Simulation summary

Formula, System, Functional, Remark, Energetically favoured charge state with E_F at the top of the GaN valence band [e], "q(E_F = E_CBM), GaN [e]"
C on Ga's site with added H near the interface of Si3N4 on the polar faces of GaN, "3.7 Å into the GaN from interface 1, the Ga face, (0001), of GaN against Si3N4", TASK, one site in one model; shallow levels aren't counted; the passivant doesn't stay bonded at the defect, 2, 0.00